Calculated properties

## amorphous InGaZnO4, O atom (bonded to 1 In, 1 Ga and 2 Zn; 3.20 Å from the defect) at an O vacancy holding two H (charge 0; as two H on metals; the missing O was bonded to 3 In and 1 Ga; nearest metals Ga at 1.7 Å, In at 2.1 Å, In at 2.3 Å, In at 2.6 Å and Zn at 3.4 Å)
HSE06 on r2SCAN geometries results
remark: such values missed their lab check; a learned potential made the glass
quadrupole coupling C_Q of ¹⁷O: -3.11 MHz